Calculated properties

Fe2CoPt6Ni3 in C2/m | r2SCAN | mean interatomic distance between iron and its 12 nearest neighbouring atoms 2.672 Å | mean interatomic distance between cobalt and its 12 nearest neighbouring atoms 2.673 Å
Fe₃Ge₂MnNi₂ in Fmmm, no. 69 | r2SCAN | mean interatomic distance between iron and its 12 nearest neighbouring atoms 2.575 Å